Calculated properties

Chevrel Mo6LiS8 by r2SCAN => energy of formation -0.88 eV/atom
K3GaS3 in P21/c by r2SCAN => energy of formation -1.32 eV/atom
Ni5AsSe2 in I4/mmm, #139 by r2SCAN => energy of formation -0.26 eV/atom
Pd4Sr3Sb4 in Immm, #71 by r2SCAN => energy of formation -0.89 eV/atom
BiTlP2S6 in P21, #4 by r²SCAN+rVV10 => energy of formation -0.44 eV/atom
Bi2Mg6PN in Fm-3m, #225 by r2SCAN => energy of formation -0.57 eV/atom
Ge8VAs7Te20 in Cm, #8 by r²SCAN+rVV10 => energy of formation -0.05 eV/atom
orthorhombic Al6Mn by r2SCAN => energy of formation -0.12 eV/atom; vs lab value: formation enthalpy = -21.6 kcal/mol (298 K)